DFT results

NbMoF6 (P4/mmm)
functional: r²SCAN
density of states within about 0.2 eV of the Fermi level: 0.270 states/eV per atom
spin polarisation near the Fermi level: -100 %
largest spin moment on one atom: 2.508 μB

Ba2FeIr4Ge3 (P-4m2)
functional: v2-sregTM
density of states within about 0.2 eV of the Fermi level: 0.561 states/eV per atom
spin polarisation near the Fermi level: -30.96 %
largest spin moment on one atom: 3.080 μB

ZrCr4Co (P4/mmm)
functional: r²SCAN
remark: doubtful
density of states within about 0.2 eV of the Fermi level: 0.725 states/eV per atom
spin polarisation near the Fermi level: 52.55 %
largest spin moment on one atom: 2.657 μB

MgIr2CoC (P4/mmm)
functional: PBEsol
density of states within about 0.2 eV of the Fermi level: 0.618 states/eV per atom
spin polarisation near the Fermi level: 3.10 %
shear modulus (Hill average): 123.3 GPa
Young's modulus (Hill average): 315.6 GPa
elastic constant C11: 519.4 GPa
elastic constant C12: 156.2 GPa

Ge2Zn2STe3 (P4/mmm)
functional: PBEsol
density of states within about 0.2 eV of the Fermi level: 0.234 states/eV per atom

Mn2RuAuSb2 (P-4m2), +2% uniaxial strain along [110]
functional: rMS-RPBEl
density of states within about 0.2 eV of the Fermi level: 0.578 states/eV per atom
spin polarisation near the Fermi level: 15.59 %
largest spin moment on one atom: 3.974 μB
energy relative to the unstrained cell: 1.533 meV/atom
uniaxial stress, positive in tension: 1.079 GPa

HfCoGa2 (Cmcm), +1% biaxial strain in the (100) plane
functional: r2SCAN+SOC
density of states within about 0.2 eV of the Fermi level: 0.407 states/eV per atom

TiPt2Al (P4/mmm)
functional: HSE06
density of states within about 0.2 eV of the Fermi level: 0.349 states/eV per atom
mean Fermi velocity: 5.460 10⁵ m/s
shear modulus (Hill average): 88.47 GPa
Young's modulus (Hill average): 233.1 GPa
elastic constant C11: 325.8 GPa
elastic constant C12: 127.6 GPa

La2TiZnAs2O2 (P-4m2), +0.75% uniaxial strain along [100]
functional: HSE06
density of states within about 0.2 eV of the Fermi level: 0.349 states/eV per atom
energy relative to the unstrained cell: 0.402 meV/atom
uniaxial stress, positive in tension: 0.959 GPa

ZrWCrC (P-6m2)
functional: TPSS
density of states within about 0.2 eV of the Fermi level: 1.028 states/eV per atom

Ag3Cu3Sn2 (R3m), at 4.5 GPa
functional: PBEsol
density of states within about 0.2 eV of the Fermi level: 0.214 states/eV per atom

Mg2Fe3Ge (R-3m)
functional: PBEsol
density of states within about 0.2 eV of the Fermi level: 0.897 states/eV per atom
spin polarisation near the Fermi level: -50.23 %
largest spin moment on one atom: 1.946 μB
magnetocrystalline anisotropy (positive for an easy axis): -0.143 meV/atom
magnetocrystalline anisotropy per volume (positive for an easy axis): -1.656 MJ/m³
orbital moment of the most magnetic element: 0.056 μB

IrCo5Ni4 (P3m1), at 5 GPa
functional: r²SCAN
density of states within about 0.2 eV of the Fermi level: 0.831 states/eV per atom
spin polarisation near the Fermi level: -57.41 %
largest spin moment on one atom: 1.949 μB

ordered Mn2Ga0.5In0.5 (Cmmm)
functional: MGGAC
density of states within about 0.2 eV of the Fermi level: 0.980 states/eV per atom

Au7Si (Fm-3m)
functional: AM05
density of states within about 0.2 eV of the Fermi level: 0.293 states/eV per atom

manganese disulphide (MnS2) (P63mc), -3.6% biaxial strain in the (0001) plane
functional: LDA+SOC
density of states within about 0.2 eV of the Fermi level: 0.607 states/eV per atom
largest spin moment on one atom: 2.363 μB
largest orbital moment on one atom, in size: 0.002 μB
expt.: unstrained MnS2 (pyrite, Pa-3): ordered moment 5 μB (for Mn)

Ti2Mo5 (R-3m)
functional: MS0
density of states within about 0.2 eV of the Fermi level: 0.752 states/eV per atom

Zr4AuCu (I422)
functional: r²SCAN
density of states within about 0.2 eV of the Fermi level: 1.246 states/eV per atom

Ti3SbTe6 (R-3), on the lattice of Ti3VTe6
functional: r2SCAN+rVV10
density of states within about 0.2 eV of the Fermi level: 0.684 states/eV per atom

Cr6IrRh (Pm-3), +2% biaxial strain in the (001) plane, other dimensions held
functional: v2-sregTM
density of states within about 0.2 eV of the Fermi level: 1.605 states/eV per atom

LuHgSn2 (P4/nmm), on the lattice of LuGaSn2
functional: rev-vdW-DF2
remark: doubtful
density of states within about 0.2 eV of the Fermi level: 0.405 states/eV per atom

SmCoSi (P4/nmm)
functional: LDA
density of states within about 0.2 eV of the Fermi level: 4.205 states/eV per atom
spin polarisation near the Fermi level: 83.88 %
largest spin moment on one atom: 5.566 μB

V2IrNi2Si4 (P3m1), +1% uniaxial strain along [0001]
functional: PBEsol
density of states within about 0.2 eV of the Fermi level: 0.549 states/eV per atom
spin polarisation near the Fermi level: 36.18 %
largest spin moment on one atom: 0.610 μB
energy relative to the unstrained cell: 0.832 meV/atom
uniaxial stress, positive in tension: 1.987 GPa

Cu3CS4 (I-42m), -0.5% uniaxial strain along [001]
functional: r²SCAN
remark: doubtful: the average over energy may be far from the value at the Fermi level itself, and can even change the other way
density of states within about 0.2 eV of the Fermi level: 0.627 states/eV per atom

HfCuPb (P63/mmc)
functional: HSE06
remark: doubtful
density of states within about 0.2 eV of the Fermi level: 0.194 states/eV per atom

W4IrRh3 (Fmm2)
functional: AM05
density of states within about 0.2 eV of the Fermi level: 0.703 states/eV per atom

In2GaTe2S (P4mm)
functional: vdW-DF-C09
density of states within about 0.2 eV of the Fermi level: 0.397 states/eV per atom

NaCl-type lutetium monobismuthide
functional: PBEsol
density of states within about 0.2 eV of the Fermi level: 0.153 states/eV per atom
mean Fermi velocity: 7.631 10⁵ m/s

Cu2HfP2 (P-3m1), -1.5% biaxial strain in the (0001) plane
functional: r²SCAN
density of states within about 0.2 eV of the Fermi level: 0.117 states/eV per atom
energy relative to the unstrained cell: 6.263 meV/atom
mean in-plane stress, positive in tension: -4.410 GPa

Hf8Cr (I4/mmm)
functional: r²SCAN
density of states within about 0.2 eV of the Fermi level: 1.403 states/eV per atom

Fe4PtAl2 (R-3m), at 2 GPa
functional: PBEsol
density of states within about 0.2 eV of the Fermi level: 0.464 states/eV per atom
spin polarisation near the Fermi level: 11.44 %
largest spin moment on one atom: 2.223 μB

Fe3Co3Cu4 (P3m1)
functional: vdW-DF2
density of states within about 0.2 eV of the Fermi level: 0.873 states/eV per atom
spin polarisation near the Fermi level: -38.05 %
largest spin moment on one atom: 2.209 μB